- formation of the H⁺ fragment ion from gaseous GeHFCl2⁺ by neutral loss of GeFCl2: ωB97M-V//ωB97X-D3(BJ) (remark: not checked against measurements) dissociation energy at 0 K 5.41 eV
- gas-phase dissociation GeH2(OMe)⁻ → GeH2 + OCH3⁻: ωB97M-V//ωB97X-D3(BJ) (remark: not checked against measurements) dissociation energy at 0 K 2.91 eV
- gas-phase reaction PbI2⁻ → PbI + I⁻: ωB97M-V//ωB97X-D3(BJ) (remark: not checked against measurements) dissociation energy at 0 K 1.27 eV
- the gas-phase dissociation Nb(NtBu)(OH)3⁺ → Nb(NtBu)(OH)2 + OH⁺: ωB97M-V//ωB97X-D3(BJ) (remark: not checked against measurements) dissociation energy at 0 K 9.68 eV
- gas-phase dissociation GaMe2(CH2tBu)⁻ → GaMe2 + CH2tBu⁻: ωB97M-V//ωB97X-D3(BJ) (remark: not checked against measurements; the ion is at best metastable) dissociation energy at 0 K 2.90 eV
- gas-phase reaction WOCl4⁻ → WOCl3 + Cl⁻: ωB97M-V//ωB97X-D3(BJ) (remark: not checked against measurements) dissociation energy at 0 K 3.02 eV
- gas-phase reaction CHFCl⁻ → CHF + Cl⁻: ωB97M-V//ωB97X-D3(BJ) (remark: not checked against measurements) dissociation energy at 0 K 1.00 eV
- gas-phase dissociation Si(tBu)F3⁻ → SiF3⁻ + tBu: ωB97M-V//ωB97X-D3(BJ) (remark: not checked against measurements; the ion is at best metastable; a dipole-bound anion wouldn't show in this basis) dissociation energy at 0 K 0.58 eV
- the gas-phase dissociation Sn(O)Me2⁻ → SnMe2⁻ + O: ωB97M-V//ωB97X-D3(BJ) (remark: not checked against measurements) dissociation energy at 0 K 4.08 eV
- formation of the F⁺ fragment ion from gaseous WHF⁺ by neutral loss of WH: ωB97M-V//ωB97X-D3(BJ) (remark: not checked against measurements) dissociation energy at 0 K 14.88 eV
- the gas-phase dissociation Ti(NEtMe)2⁺ (rearranged) → Ti(NEtMe)⁺ (rearranged) + NEtMe: ωB97M-V//ωB97X-D3(BJ) (remark: not checked against measurements) dissociation energy at 0 K 3.82 eV
- gas-phase dissociation B(CF3)2⁺ (rearranged) → B(CF3)⁺ + CF3: ωB97M-V//ωB97X-D3(BJ) (remark: not checked against measurements) dissociation energy at 0 K 7.91 eV